Calculated properties

Within DFT (r2SCAN), the (10-10) facet of Pd3Ga (space group P63/mmc, #194) is found to have a specific surface energy of 1.24 J/m².
Within DFT (r2SCAN), the (10-14) facet of TiVC2 (space group R-3m, #166) is found to have a specific surface energy of 1.52 J/m².
Within DFT (r2SCAN), the (331) facet of CoScTe (space group F-43m, #216) (non-spin-polarized) (remark: may be polar) is found to have a specific surface energy of 1.39 J/m².
The (31-2) facet of NaSc2HfTaN5 (space group Cm, #8) was studied in DFT (r2SCAN), where its specific surface energy equals 1.28 J/m².
The (0001) facet of ScZrBS2 (space group P3m1, #156) was studied in DFT (r2SCAN), where its specific surface energy equals 0.05 J/m².
The (102) surface of CuInPb2 (space group P4/nmm) was studied in DFT (r2SCAN) (remark: perhaps lowered by a distortion), where its specific surface energy equals 0.39 J/m².
Within DFT (r2SCAN), the (211) facet of Ga2S3 (space group I41/amd, #141) is found to have a specific surface energy of 0.34 J/m².
The (011) facet of Na3VO4 (space group Pnma, #62) was studied in DFT (r2SCAN) (remark: perhaps lowered by a distortion), where its specific surface energy equals 0.49 J/m².
The (101) facet of Mn10Zn2C5 (space group C2/m, #12) was studied in DFT (r2SCAN), where its specific surface energy equals 1.69 J/m².
The (13-1) facet of Au5Al6O12 (space group P2/m, #10) was studied in DFT (r2SCAN), where its specific surface energy equals 1.01 J/m².
Within DFT (r2SCAN), the (102) facet of EuNi2As2 (space group P4/nmm, #129) is found to have a specific surface energy of 0.99 J/m².
Within r2SCAN+rVV10, the (110) facet of VO2 (space group P21/c, #14) is found to have a specific surface energy of 0.85 J/m².
Within DFT (r2SCAN), the (211) facet of B2 PdIn is found to have a specific surface energy of 0.99 J/m².
Within DFT (r2SCAN), the (001) facet of Sc2HfN3 (space group P4/nmm, #129) is found to have a specific surface energy of 1.51 J/m².
Within r2SCAN+rVV10, the (118) surface of MgHg4S5 (space group I-4m2) is found to have a specific surface energy of 0.48 J/m².
The (013) facet of TiRhSi (space group Pnma, #62) was studied in DFT (r2SCAN), where its specific surface energy equals 2.30 J/m².